{"compound": "Mn2B", "space_group": "Fddd", "system": "+1.2% shear strain between [001] and [100]", "method": "AM05", "average DOS within approximately ±0.4 eV of the Fermi level [states/eV per atom]": 0.971}
{"compound": "W4BC", "space_group": "P2/c", "system": "ε_biax = +1.5% in the (100) plane, all other strains zero", "method": "OFR2", "average DOS within approximately ±0.4 eV of the Fermi level [states/eV per atom]": 0.457}
{"compound": "Ta2VSnSe8", "space_group": "P3m1", "system": "-1% uniaxial strain along [11-20]", "method": "BEEF-vdW", "average DOS within approximately ±0.4 eV of the Fermi level [states/eV per atom]": 0.482, "near-E_F spin polarization [%]": 32.85, "maximum site-projected spin moment [μB]": 1.303}
{"compound": "AlGaIn6N6Sb2", "space_group": "Cm", "method": "PBEsol", "average DOS within approximately ±0.4 eV of the Fermi level [states/eV per atom]": 0.204}
{"compound": "YLuZr6Cu4", "space_group": "I4mm", "method": "r2SCAN", "average DOS within approximately ±0.4 eV of the Fermi level [states/eV per atom]": 0.862}
{"compound": "Sn2Cr3Se8", "space_group": "C2/m", "method": "PBEsol", "average DOS within approximately ±0.4 eV of the Fermi level [states/eV per atom]": 0.430, "near-E_F spin polarization [%]": 32.93, "maximum site-projected spin moment [μB]": 2.624}
{"compound": "IrAg2BaF8", "space_group": "P2/m", "method": "PBEsol", "average DOS within approximately ±0.4 eV of the Fermi level [states/eV per atom]": 0.501, "near-E_F spin polarization [%]": -33.03, "maximum site-projected spin moment [μB]": 0.573}
{"compound": "SnScBa2O6", "space_group": "P4/mmm", "system": "P4/mmm-ordered, unlike-pair fraction 67%", "method": "r2SCAN", "average DOS within approximately ±0.4 eV of the Fermi level [states/eV per atom]": 0.724, "energy relative to the ordered Fm-3m structure [meV atom⁻¹]": 10.35}
{"compound": "Ta4MnRu", "space_group": "Pmmn", "method": "LDA", "average DOS within approximately ±0.4 eV of the Fermi level [states/eV per atom]": 0.669}
{"compound": "AlNiCl6", "space_group": "C2/m", "system": "+3% equibiaxial strain in (100)", "method": "LDA", "average DOS within approximately ±0.4 eV of the Fermi level [states/eV per atom]": 0.385, "near-E_F spin polarization [%]": 56.64, "maximum site-projected spin moment [μB]": 0.628}
{"compound": "ZrSc4N", "space_group": "C2/c", "method": "PBEsol", "average DOS within approximately ±0.4 eV of the Fermi level [states/eV per atom]": 1.143}
{"compound": "trinickel boride", "space_group": "I-42m", "method": "PBEsol", "average DOS within approximately ±0.4 eV of the Fermi level [states/eV per atom]": 0.834}
{"compound": "Zr2Ti5C3N4", "space_group": "R3m", "system": "+1.2% biaxial strain in the (0001) plane", "method": "TASK", "average DOS within approximately ±0.4 eV of the Fermi level [states/eV per atom]": 0.297}
{"compound": "AlPtV", "space_group": "P6_3/mmc", "system": "spins antiparallel between neighbouring (10-10) planes", "method": "r2SCAN", "average DOS within approximately ±0.4 eV of the Fermi level [states/eV per atom]": 0.722, "relative energy vs. FM start [meV per V atom]": -44.22}
{"compound": "La8Pt2Se2TeS3", "space_group": "C2/m", "system": "-1.5% biaxial strain in the (100) plane", "method": "HSE06", "average DOS within approximately ±0.4 eV of the Fermi level [states/eV per atom]": 0.468, "energy relative to the unstrained structure [meV atom⁻¹]": 7.136, "direction-averaged in-plane stress σ_ip (positive for tension) [GPa]": -2.876}
{"compound": "Zr2NbReS8", "space_group": "Imm2", "system": "+1.5% uniaxial strain along [001]", "method": "r2SCAN+D3(BJ)", "average DOS within approximately ±0.4 eV of the Fermi level [states/eV per atom]": 0.274, "energy relative to the unstrained structure [meV atom⁻¹]": 1.913, "σ (uniaxial, tension positive) [GPa]": 2.094}
{"compound": "InCu2O4", "space_group": "I4_1/a", "method": "PBEsol", "remark": "doubtful: the average over energy may be far from the value at the Fermi level itself, and can even change the other way", "average DOS within approximately ±0.4 eV of the Fermi level [states/eV per atom]": 0.472}
{"compound": "AlIn5P2As4", "space_group": "P4mm", "system": "+2% axial strain in the [110] direction", "method": "WC", "average DOS within approximately ±0.4 eV of the Fermi level [states/eV per atom]": 0.461}
{"compound": "Si9C7", "space_group": "P3m1", "method": "rSCAN", "remark": "doubtful: the cell's symmetry or starting geometry may have kept it from a lower structure", "average DOS within approximately ±0.4 eV of the Fermi level [states/eV per atom]": 0.183}
{"compound": "PdCoSrO6", "space_group": "P-31m", "method": "r2SCAN", "remark": "doubtful: a missing or small moment may come from starting with too little spin, or none", "average DOS within approximately ±0.4 eV of the Fermi level [states/eV per atom]": 0.620, "near-E_F spin polarization [%]": -29.71, "energy relative to the ordered P312 structure [meV atom⁻¹]": 18.25}
{"compound": "Ni2CaSb2O4Se2", "space_group": "I4/mmm", "system": "+1.2% axial strain in the [110] direction", "method": "rev-vdW-DF2", "average DOS within approximately ±0.4 eV of the Fermi level [states/eV per atom]": 0.501, "energy relative to the unstrained structure [meV atom⁻¹]": 0.979, "σ (uniaxial, tension positive) [GPa]": 1.795}
{"compound": "Rh3Mn2Ge", "space_group": "P6_3/mmc", "system": "constrained to the Mn2Co3Ge lattice", "method": "PBEsol", "average DOS within approximately ±0.4 eV of the Fermi level [states/eV per atom]": 0.902, "near-E_F spin polarization [%]": 4.90, "maximum site-projected spin moment [μB]": 3.267}
{"compound": "GaIn3Y2N6", "space_group": "P4mm", "system": "at p = 5 GPa", "method": "SCAN", "average DOS within approximately ±0.4 eV of the Fermi level [states/eV per atom]": 0.181}
{"compound": "orthorhombic VCaO3", "system": "at p = 4 GPa", "method": "PBEsol", "average DOS within approximately ±0.4 eV of the Fermi level [states/eV per atom]": 0.359, "near-E_F spin polarization [%]": 11.71, "maximum site-projected spin moment [μB]": 0.174}
{"compound": "W5Nb2Ta", "space_group": "Cmcm", "method": "PBEsol", "average DOS within approximately ±0.4 eV of the Fermi level [states/eV per atom]": 0.513, "energy relative to the ordered I4/mmm structure [meV atom⁻¹]": -5.732}
{"compound": "Ir5Hf3", "space_group": "Pbam", "method": "vdW-DF-cx", "remark": "doubtful: the average over energy may be far from the value at the Fermi level itself, and can even change the other way", "average DOS within approximately ±0.4 eV of the Fermi level [states/eV per atom]": 0.431}
{"compound": "C4N5S3", "space_group": "P-1", "system": "at 2 GPa", "method": "r2SCAN", "average DOS within approximately ±0.4 eV of the Fermi level [states/eV per atom]": 0.161}
{"compound": "Co6Hf4InMg3", "space_group": "Pm", "method": "HISS", "remark": "doubtful: the average over energy may be far from the value at the Fermi level itself, and can even change the other way", "average DOS within approximately ±0.4 eV of the Fermi level [states/eV per atom]": 0.594}
{"compound": "Ir4WMo3Zr4Hf4", "space_group": "P-43m", "system": "-1.5% equibiaxial strain in (001)", "method": "r2SCAN+SOC", "average DOS within approximately ±0.4 eV of the Fermi level [states/eV per atom]": 0.717, "energy relative to the unstrained structure [meV atom⁻¹]": 9.461, "direction-averaged in-plane stress σ_ip (positive for tension) [GPa]": -5.825}
{"compound": "PdRh3Ni4As2P2", "space_group": "Fmm2", "method": "r2SCAN", "average DOS within approximately ±0.4 eV of the Fermi level [states/eV per atom]": 0.338}
{"compound": "Ir2Bi5O12", "space_group": "C2/m", "method": "vdW-DF3-opt2", "average DOS within approximately ±0.4 eV of the Fermi level [states/eV per atom]": 0.327}
{"compound": "C8H8O2Te2", "space_group": "P-1", "system": "at 3 GPa", "method": "rVV10", "average DOS within approximately ±0.4 eV of the Fermi level [states/eV per atom]": 0.095}